{"formula": "V₂MoO₈", "sg": "#5", "xc": "r2SCAN meta-GGA", "remark": "doubtful: a label or description may not fit the structure that was computed", "E − E(Cmm2 ordering) [meV per atom]": 2.975}